First-principles data

compound  symmetry  theory  electron effective mass [mₑ]
NaSr2AsO  P4/mmm, No. 123  r²SCAN  0.24